triclinic LiLaNdSbO$_{6}$ (space group P$\bar{1}$, triclinic) was studied in r²SCAN, where its hole polaron level above the VBM equals 1.87 eV and its stabilisation energy of the self-trapped hole relative to the delocalised hole equals 0.61 eV.
Within r2SCAN+rVV10, triclinic (H$_{3}$O)$_{2}$(NO$_{2}$)(NO$_{3}$)$_{3}$ (space group P1, triclinic) is found to have a hole polaron level above the VBM of 3.74 eV and a stabilisation energy of the self-trapped hole relative to the delocalised hole of 1.81 eV.
Within r²SCAN, Zn2SiO5 (space group Imm2) is found to have a hole polaron level above the VBM of 2.43 eV and a stabilisation energy of the self-trapped hole relative to the delocalised hole of 1.11 eV.
Within r²SCAN, monoclinic Li$_{5}$NbO$_{5}$ (space group C2/m, monoclinic) is found to have a hole polaron level above the VBM of 2.26 eV and a stabilisation energy of the self-trapped hole relative to the delocalised hole of 0.81 eV.
Within r²SCAN, cubic In$_{4}$GeS$_{4}$ (space group Pa$\bar{3}$, cubic) is found to have a hole polaron level above the VBM of 0.42 eV and a stabilisation energy of the self-trapped hole relative to the delocalised hole of 0.01 eV.
Within r²SCAN, Y2Ga3Al3(BO3)8 (space group P1) is found to have a hole polaron level above the VBM of 2.38 eV and a stabilisation energy of the self-trapped hole relative to the delocalised hole of 0.96 eV.
Li2MgO2 (space group P42/nmc) was studied in r²SCAN, where its hole polaron level above the VBM equals 2.26 eV and its stabilisation energy of the self-trapped hole relative to the delocalised hole equals 0.91 eV.
monoclinic InSb$_{3}$(PO$_{4}$)$_{6}$ (space group Pc, monoclinic) was studied in r²SCAN, where its hole polaron level above the VBM equals 2.67 eV and its stabilisation energy of the self-trapped hole relative to the delocalised hole equals 1.13 eV.
Within r²SCAN, monoclinic AlV$_{3}$O$_{9}$ (space group C2/c, monoclinic) is found to have a hole polaron level above the VBM of 1.08 eV and a stabilisation energy of the self-trapped hole relative to the delocalised hole of 0.43 eV.
Within r2SCAN+rVV10, tetragonal C$_{2}$O$_{5}$F$_{2}$ (space group P4$_{1}$2$_{1}$2, tetragonal) is found to have a hole polaron level above the VBM of 2.19 eV and a stabilisation energy of the self-trapped hole relative to the delocalised hole of 0.87 eV.
Within r2SCAN+rVV10, orthorhombic Na$_{2}$MgI$_{2}$Br$_{2}$ (space group Cmmm, orthorhombic) is found to have a hole polaron level above the VBM of 1.51 eV and a stabilisation energy of the self-trapped hole relative to the delocalised hole of 0.53 eV.
Within r2SCAN+rVV10, triclinic Na$_{11}$CuSi$_{12}$O$_{12}$N$_{12}$ (space group P1, triclinic) is found to have a hole polaron level above the VBM of 3.04 eV and a stabilisation energy of the self-trapped hole relative to the delocalised hole of 1.87 eV.
Within r2SCAN+rVV10, monoclinic CsRb(SH)(SeH) (space group P2/c, monoclinic) is found to have a hole polaron level above the VBM of 1.48 eV and a stabilisation energy of the self-trapped hole relative to the delocalised hole of 0.40 eV.
Within r²SCAN, tetragonal Sc$_{2}$IF$_{5}$ (space group P4/mbm, tetragonal) is found to have a hole polaron level above the VBM of 1.74 eV, a stabilisation energy of the self-trapped hole relative to the delocalised hole of 0.62 eV and an activation energy for hole hopping of 0.12 eV.
Within r²SCAN, orthorhombic Li$_{3}$Zn$_{2}$Be$_{2}$Al$_{3}$S$_{10}$ (space group Pna2$_{1}$, orthorhombic) is found to have a hole polaron level above the VBM of 1.12 eV and a stabilisation energy of the self-trapped hole relative to the delocalised hole of 0.22 eV.
Within r²SCAN, monoclinic LiAg$_{2}$GaF$_{6}$ (space group P2$_{1}$/c, monoclinic) is found to have a hole polaron level above the VBM of 3.50 eV, a stabilisation energy of the self-trapped hole relative to the delocalised hole of 1.76 eV and an activation energy for hole hopping of 0.61 eV.